Calculated properties

## amorphous SiO2 slab with 4.1 Si-bound CH3 groups per nm² of surface, etch step (*O)3Si(CH3) + HF(g) + NH3(g) → (*O)2SiF(CH3) + *OH + NH3(g) (HF breaking the Si-O back bond, with NH3 as the proton's relay), at the Si that starts bonded to O at 1.61, O at 1.64, O at 1.66 and C at 1.84 Å, whose 1.66 Å bond breaks, 1.45 nm² cell
RPBE//r²SCAN+rVV10 results
remark: not checked against measurements; may include the release of crowding strain; one patch of a glass that a learned potential made; one site of one small amorphous model
reaction energy (from the separated reactants to the separated products): -1.70 eV
reaction energy (from the separated reactants to the adsorbed products, before desorption): -1.91 eV

## bare W(110), Hf atom (bonded to 3 N and 5 C) of intact adsorbed HfCp(NMe2)3, coverage 0.88 per nm²
r²SCAN ΔSCF on r²SCAN+rVV10 geometries results
remark: its lab check passed, but had no case like this; its calibration, in a metal, may not carry over; less sure for a transition metal in a compound
core-level Hf 4f7/2 binding energy (from the Fermi level, calibrated to one measured line): 15.71 eV

## wurtzite Al0.75Sc0.25N with La on 8.33% of the cation sites, (0001) film at +1% biaxial strain, one quasi-random Al32Sc12La4N48 cell
r²SCAN+rVV10 results
remark: this method missed its lab check
optical permittivity perpendicular to c: 5.29
optical permittivity along c: 5.44

## (Gd,Si):HfO2, tetragonal P42/nmc, 12.5% Gd plus 6.25% Si cation-site substitution with compensating vacancies on 3.12% of O sites, stress-free, one quasi-random Hf26Gd4Si2O62 cell
r²SCAN+rVV10 results
remark: not checked against measurements; the tetragonal cell is distorted, and is tetragonal only on average
Hill bulk modulus: 195 GPa
Hill shear modulus: 82 GPa

## amorphous Ta2O5 with 4.7 OH per nm², reaction O-[C3H9Si]* + MoO2Cl2 → O-MoOCl2(O[C3H9Si])* at a full inhibitor layer of (dimethylamino)trimethylsilane (bound by SiMe3(NMe2) + H* → SiC3H9* + C2H7N; 3.9 per nm²), 1.27 nm² cell, gas at 10 Pa
transition-state theory on ωB97M-V//r²SCAN+rVV10 results
remark: not checked against measurements; one patch of a glass that a learned potential made; the product can fall back, so it assumes a further step that takes 1 s; the slab has a lower form; with estimated vibrations
log10 of the net rate per site in s⁻¹, ignoring competing reactions (250 °C): -19.9
log10 of the net rate per site in s⁻¹, ignoring competing reactions (400 °C): -17.4
log10 of the net rate per site in s⁻¹, ignoring competing reactions (550 °C): -16.9

## BeSe (space group F-43m), glide on (001) with slip vector 1/2[110], between atomic planes 1.29 Å apart
r²SCAN results
remark: not checked against measurements
unstable stacking fault energy (relaxed only along the normal): 2859 mJ/m²
fraction of the slip at the energy's maximum (relaxed only along the normal): 0.5
greatest restoring stress (relaxed only along the normal): 25.90 GPa

## I atom transfer from adsorbed Al(CH3)I2 to the Al-terminated θ-CuAl2(001) surface, leaving Al(CH3)I*
optB88-vdW//rev-vdW-DF2 results
remark: the same calculation in rev-vdW-DF2 missed its lab check
activation barrier from the adsorbed reactant: 0.22 eV
energy of the transition state relative to the gas-phase reactant: -1.82 eV

## isolated neutral Zn–Re atom pair, lowest electronic state found
scalar-relativistic r²SCAN results
highest occupied orbital energy (1.4 Å apart): -4.84 eV
highest occupied orbital energy (1.5 Å apart): -4.57 eV
highest occupied orbital energy (1.6 Å apart): -4.36 eV
highest occupied orbital energy (1.8 Å apart): -4.05 eV
highest occupied orbital energy (2 Å apart): -4.23 eV
highest occupied orbital energy (2.2 Å apart): -3.93 eV

## bare alpha-Al2O3 (0001), C atom (in CH3Cl2Si; bonded to 3 H and Si) of reacted SiMeCl3 (split into CH3Cl2Si (on Al and O) and Cl (on Al)), coverage 0.73 per nm²
r²SCAN ΔSCF on r²SCAN+rVV10 geometries results
remark: not checked against measurements; other products may be lower
core-level C 1s binding-energy shift (relative to C bonded to 3 H and Si in gaseous SiMeCl3): -1.88 eV
initial-state part of the C 1s shift (relative to C bonded to 3 H and Si in gaseous SiMeCl3): -0.89 eV
final-state (screening) part of the C 1s shift (relative to C bonded to 3 H and Si in gaseous SiMeCl3): -0.99 eV

## GaAs (space group F-43m), As PKA, bonded to 4 Ga, 144-atom cell at 0 K, kicked along [-0.2 -1 -0.57], 29° from pointing at a bonded neighbour, on a line that passes 1.2 Å from the Ga atom 2.1 Å ahead
r²SCAN molecular dynamics results
greatest kinetic energy of any other atom (after a recoil of 6.91 eV): 2.5 eV
greatest kinetic energy of any other atom (after a recoil of 8.29 eV): 3.0 eV
greatest kinetic energy of any other atom (after a recoil of 9.95 eV): 3.5 eV
greatest kinetic energy of any other atom (after a recoil of 11.9 eV): 4.2 eV
greatest kinetic energy of any other atom (after a recoil of 14.3 eV): 4.9 eV
greatest kinetic energy of any other atom (after a recoil of 17.2 eV): 5.8 eV

## LaNi2Si (space group R-3m)
PBEsol + Boltzmann transport results
remark: the same calculation in r2SCAN missed its lab check
phonon-limited resistivity at 373 K (along a): 18.1 μΩ cm
phonon-limited resistivity at 373 K (along c): 59.6 μΩ cm
phonon-limited resistivity at 373 K (averaged over directions): 23.6 μΩ cm

## Si3N4, recoiling N atom, β-Si3N4 structure, off the threefold axes, bonded to 3 Si, 182-atom cell at 0 K, kicked along [-0.28 -0.4 0.68 1], 27° from pointing at a bonded neighbour, on a line that passes 0.5 Å from the N atom 2.8 Å ahead
r²SCAN molecular dynamics results
remark: not checked against measurements
energy stored in the relaxed damage (after a recoil of 27.1 eV): 10.11 eV
energy stored in the relaxed damage (after a recoil of 29.7 eV): 10.12 eV

## beta-Ga2O3 (space group C2/m), Li on Ga's site, on the Ga site with 4 O neighbours at a mean 1.84 Å, net spin 1 μB at charge -1 and 0 μB at charge -2, in a metastable form at charge -2
HSE06 results
mass-weighted displacement ΔQ between the charge states (-1/-2): 2.41 amu^½ Å
largest displacement of an atom between the charge states (-1/-2): 0.21 Å

## ZrN (space group Fm-3m), C bound to the N vacancy, C next to 6 Zr, including the vacancy's formation, C taken from CH4 with release of H2, removed N referred to the pure element
r²SCAN+rVV10 on rescaled r²SCAN geometries results
remark: not checked against measurements
solution energy (without zero-point energy): 2.77 eV
solution energy (with zero-point energy from r2SCAN): 2.21 eV

## SiC (space group P63mc), 4H polytype, in shear on (10-10) along [0001], other stresses relaxed
r²SCAN results
distance between the Si-C neighbours that the load stretches most (at 0% shear strain): 1.885 Å
distance between the Si-C neighbours that the load stretches most (at 1.4% shear strain): 1.891 Å
distance between the Si-C neighbours that the load stretches most (at 3.5% shear strain): 1.899 Å
distance between the Si-C neighbours that the load stretches most (at 7% shear strain): 1.917 Å
distance between the Si-C neighbours that the load stretches most (at 10.5% shear strain): 1.938 Å
distance between the Si-C neighbours that the load stretches most (at 14% shear strain): 1.963 Å

## isolated neutral S–Cr atom pair, lowest electronic state found
scalar-relativistic r²SCAN results
energy of the next electron configuration found above the lowest (1.2 Å apart): 0.03 eV
energy of the next electron configuration found above the lowest (1.3 Å apart): 0.11 eV
energy of the next electron configuration found above the lowest (1.4 Å apart): 0.02 eV
energy of the next electron configuration found above the lowest (1.5 Å apart): 0.25 eV
energy of the next electron configuration found above the lowest (1.6 Å apart): 0.52 eV

## an isolated pair of neutral Li and Si atoms, lowest electronic state found, relative to the separate atoms
scalar-relativistic LDA results
remark: not checked against measurements
interaction energy (0.05 Å apart): 8691.0 eV
interaction energy (0.07 Å apart): 5571.7 eV
interaction energy (0.1 Å apart): 3337.5 eV
interaction energy (0.125 Å apart): 2351.6 eV
interaction energy (0.15 Å apart): 1734.1 eV
interaction energy (0.2 Å apart): 1042.7 eV

## the reaction SiClOH* → SiOH* + Cl* on Si-terminated tetragonal MoSi2(112)
optB88-vdW//rev-vdW-DF2 results
remark: not checked against measurements; the surface itself rearranges
reaction energy (each species adsorbed separately): -0.11 eV

## ligand-exchange equilibrium [NbOF4(H2O)]⁻ + HF ⇌ [NbF5(OH)]⁻ + H2O in water
ωB97M-V/SMD//B3LYP-D4 with 12 explicit outer waters plus a DLPNO-CCSD(T) correction found without them results
remark: not checked against measurements, and ωB97M-V/SMD's mean absolute error on binding constants is 1.8 log units
log10 of the equilibrium constant at 25 °C: -6.1

## interstitial O in amorphous In-Ga-Zn-O with an In:Ga:Zn atomic ratio of 3:2:1, at a site where it rests at charge 0 as a peroxide ion, with O bonded to Ga at 1.94 Å, Ga at 2.00 Å, and O bonded to Zn at 1.97 Å, Zn at 2.35 Å, Fermi level at the conduction band minimum, against ½O2
r²SCAN results
remark: a learned potential made the glass; not checked against measurements, and a related check on crystals missed; one site in one model
formation energy (charge 0): 1.04 eV
formation energy (charge -2): -0.43 eV

## a-InGaZnO4 (low density, 4.75 g/cc), Zn atom (bonded to 4 O; 2.96 Å from the defect) at an O vacancy holding one H (charge -1; as H on metal; the missing O was bonded to 2 In and 1 Ga; nearest metals Ga at 1.7 Å, In at 2.6 Å, Ga at 3.2 Å, Zn at 3.3 Å and In at 3.5 Å)
HSE06 on r²SCAN geometries results
remark: such values missed their lab check; a learned potential made the glass; it may ionize in a larger cell; metals trap two of the electrons, and in HSE06 such forms are almost never as stable as charge +1
quadrupole coupling C_Q of ⁶⁷Zn: 15.9 MHz

## a-In-Ga-O (cation ratio In:Ga = 1:2), metal with a share of the trapped electrons at interstitial H (charge -1; with two electrons trapped on metals)
LAK on r²SCAN geometries results
remark: such values missed their lab check, which had only other elements; a learned potential made the glass; some sites may ionize in a larger cell; most sites include a lasting rearrangement of the glass; most sites are probably less stable than at charge +1
size of the quadrupole coupling C_Q of ¹¹⁵In (mean over 12 sites where that is In): 283 MHz
size of the quadrupole coupling C_Q of ¹¹⁵In (lowest of 12 sites where that is In): 139 MHz
size of the quadrupole coupling C_Q of ¹¹⁵In (highest of 12 sites where that is In): 436 MHz
scatter (1σ) of the size of the quadrupole coupling C_Q of ¹¹⁵In (over 12 sites where that is In): 77 MHz
size of the quadrupole coupling C_Q of ¹¹⁵In (mean over the 3 sites where it's bonded to 3 O): 375 MHz
size of the quadrupole coupling C_Q of ¹¹⁵In (mean over the 5 sites where it's bonded to 4 O): 281 MHz

## oxygen vacancy (V_O) in the vicinity of the Si4O5N2/Si(001) interface, 2.8 Å into the amorphous Si4O5N2 from interface 1, at a site bonded to 2 Si
r²SCAN results
remark: one site in one model; one charge is only metastable; the same calculation in HSE06 missed its lab check
transition level above valence band of Si (+2/+1): -0.68 eV

## amorphous HfO2 with 6.7 OH per nm², reaction Hf(NEtMe)4 → HfC12H32N4(H)* (in which the surface's O-H bond parts, with what it took from the surface in brackets; Hf(NEtMe)4 = tetrakis(ethylmethylamido)hafnium) at a full inhibitor layer of (dimethylamino)trimethylsilane (bound by SiMe3(NMe2) + H* → SiC3H9* + C2H7N; 2.5 per nm²), 1.19 nm² cell
rev-vdW-DF2//r²SCAN+rVV10 results
remark: not checked against measurements; an unconfirmed saddle; one patch of a glass that a learned potential made
transition-state energy (relative to the separated reactants): -0.08 eV
activation barrier (from the adsorbed state): 0.73 eV
shift of the transition-state energy by the inhibitor (inhibited less uninhibited surface, each at its best site): 1.15 eV